DFT results

Formula  System  Functional  Remark  κl,avg (166 K, phonon BTE, r2SCAN+U) [W/mK]  Smallest principal value of the lattice thermal conductivity tensor at 166 K from the Boltzmann transport equation with r²SCAN+U [W/mK]  Lattice thermal conductivity anisotropy κ_max/κ_min at 166 K (r2SCAN+U, BTE)
ferrous pseudobrookite (FeTi₂O₅)  temperature: 166  Boltzmann equation in r2SCAN+U  without scattering by spins  16.06  15.72  1.05